Computed values

* WPd₃ intermetallic [I4/mmm], (100)-oriented surface, 7.7 Å film: DFT-r2SCAN density of states within about 0.2 eV of the Fermi level 0.697 states/eV per atom
* B20 NiSi(001) surface, 6.7 Å film: DFT-r2SCAN density of states within about 0.2 eV of the Fermi level 0.352 states/eV per atom
* BaIrNiSi2 [I-4m2]: DFT (LDA) density of states within about 0.2 eV of the Fermi level 0.555 states/eV per atom
* AuCuSi [F-43m], (110) surface, 10.1 Å film: DFT (LDA) (remark: doubtful) density of states within about 0.2 eV of the Fermi level 0.402 states/eV per atom
* Pt₂Cu intermetallic, slab model of the (0001) surface, about 13 Å thick, with Ni for the outermost Pt: DFT-PBEsol density of states within about 0.2 eV of the Fermi level 1.484 states/eV per atom, spin polarisation near the Fermi level -61.72 %, largest spin moment on one atom 0.601 μB
* V₄WIr₅ intermetallic [P4/mmm], (110)-oriented surface, 5.8 Å film: DFT-r2SCAN density of states within about 0.2 eV of the Fermi level 1.068 states/eV per atom
* InSn intermetallic [P6̄m2], (112̄0)-oriented surface, 4.9 Å film: rVV10 (remark: doubtful) density of states within about 0.2 eV of the Fermi level 0.654 states/eV per atom
* MgNi₃ intermetallic [P6₃/mmc], (101̄0)-oriented surface, 8.9 Å film: DFT-HSE06 density of states within about 0.2 eV of the Fermi level 0.218 states/eV per atom, spin polarisation near the Fermi level 3.39 %, largest spin moment on one atom 0.970 μB
* L12 Rh₃Ta(111) surface, 8.9 Å film: r²SCAN+SOC density of states within about 0.2 eV of the Fermi level 0.968 states/eV per atom
* HfTiV₂O₈ (hafnium titanium vanadium oxide) [Cmmm], (010)-oriented surface, 9.9 Å film: r²SCAN+rVV10 density of states within about 0.2 eV of the Fermi level 0.217 states/eV per atom, spin polarisation near the Fermi level 100 %, largest spin moment on one atom 1.111 μB
* MoCuAl₄ intermetallic [P4/mmm], (101)-oriented surface, 10.1 Å film: DFT-r2SCAN density of states within about 0.2 eV of the Fermi level 0.617 states/eV per atom
* YIrZn intermetallic [Cmcm], (100)-oriented surface, 8.3 Å film: HSEsol density of states within about 0.2 eV of the Fermi level 0.289 states/eV per atom